Calculated properties

B3LYP-D4/C-PCM gives the intermediate in the aqueous cleavage of the Si-C bond of Si(OH)3-CH3 (a cluster model of a low-k organosilicate) by F⁻ (2 further explicit waters, etchant at 1 mol/L, associative path; at this point: adduct) a length of the Si–C bond to the leaving group of 1.879 angstrom, a new Si–F bond length of 1.802 angstrom and a bond angle between the newly attached and departing groups of 90 °.